complex of one indium vacancy and 2 additional hydrogen atoms near the boundary between an amorphous Al2O3 film and bixbyite-phase In2O3(001), in the bixbyite In2O3 region, d = 3.7 Å from interface 1 by TASK (remark: one site in one model; the same calculation in HSE06 missed its lab check) => ε(+2/0) relative to the valence band maximum of bixbyite In2O3 0.04 eV, ε(+2/-1) relative to the valence band maximum of bixbyite In2O3 0.11 eV, ε(0/-1) relative to the valence band maximum of bixbyite In2O3 0.25 eV